Simulation summary

[r2SCAN+U] tetragonal Mn13O16(PO4)2 (I4_122, #98): magnetic moment = 1.36 μB per atom
[r2SCAN+rVV10] tetragonal Cs2MgTe2 (P-4m2, #115): magnetic moment = 0.00 μB per atom
[r2SCAN] Ni6Ir (Cmcm) (remark: the magnetic order is undecided): magnetic moment = 0.72 μB per atom
[r2SCAN] triclinic Ag2CrCO2F6 (P-1, #2) (remark: the magnetic order is undecided): magnetic moment = 0.17 μB per atom
[r2SCAN+U] double perovskite La2FeCrO6 (P2_1/c, #14): magnetic moment = 0.00 μB per atom
[r2SCAN+U] orthorhombic Ru2VO6 (Pnnm, #58): magnetic moment = 0.00 μB per atom
[r2SCAN] GaZr2MoN5 (P21/c): magnetic moment = 0.00 μB per atom
[r2SCAN] RbTi2As2 (I4/mmm): magnetic moment = 0.00 μB per atom
[r2SCAN] Sr2In3N2 (I4/mmm): magnetic moment = 0.00 μB per atom
[r2SCAN] orthorhombic KBaFe3CoAs4 (Ccc2, #37): magnetic moment = 0.00 μB per atom
[r2SCAN] monoclinic CdAuS2 (C2/m, #12): magnetic moment = 0.00 μB per atom
[PBEsol] rhombohedral Ta2Ni8Cu2Zn5Al3 (R3m, #160): magnetic moment = 0.00 μB per atom
[r2SCAN+U] NaLaFeO4 (P4/nmm) (remark: the magnetic order is undecided): magnetic moment = 0.57 μB per atom
[r2SCAN+U+rVV10] SnVO2 (Pc) (remark: the magnetic order is undecided): magnetic moment = 0.00 μB per atom
[r2SCAN] half-Heusler NbRuSb (F-43m): magnetic moment = 0.00 μB per atom
[r2SCAN+rVV10] monoclinic Sc2VTe4 (Cm, #8): magnetic moment = 0.00 μB per atom
[r2SCAN+rVV10] trigonal BiI2F (P-3m1, #164): magnetic moment = 0.00 μB per atom
[r2SCAN] InAl3N4 (P63mc): magnetic moment = 0.00 μB per atom
[r2SCAN] Y2Mn4C5 (C2/m) (remark: the magnetic order is undecided): magnetic moment = 0.45 μB per atom
[r2SCAN] orthorhombic ScRhB (Pbam, #55): magnetic moment = 0.00 μB per atom
[PBEsol] cubic HfZrCr4 (F-43m, #216): magnetic moment = 0.00 μB per atom
[r2SCAN] Fe2P-type dimanganese phosphide (remark: the magnetic order is undecided): magnetic moment = 1.37 μB per atom
[r2SCAN+U] monoclinic Cu2MoO5 (C2/m, #12) (remark: the magnetic order is undecided): magnetic moment = 0.12 μB per atom
[r2SCAN] tetragonal HfWRu (I4mm, #107): magnetic moment = 0.06 μB per atom
[r2SCAN] Zr3Cu5 (P-1): magnetic moment = 0.00 μB per atom
[r2SCAN] orthorhombic ScRuSn2 (Pnnm, #58): magnetic moment = 0.00 μB per atom
[r2SCAN] tetragonal Mn3Si (trimanganese silicide) (I4mm, #107): magnetic moment = 0.00 μB per atom
[r2SCAN] orthorhombic ScSi (scandium monosilicide) (Amm2, #38): magnetic moment = 0.00 μB per atom
[r2SCAN] Ga6Bi (R-3m): magnetic moment = 0.00 μB per atom
[r2SCAN] La5GdO8 (P3m1): magnetic moment = 0.00 μB per atom
[r2SCAN] tetragonal FeSiP (P4/nmm, #129) (remark: the magnetic order is undecided): magnetic moment = 0.00 μB per atom
[r2SCAN] tetragonal CaVC (P4/nmm, #129): magnetic moment = 0.00 μB per atom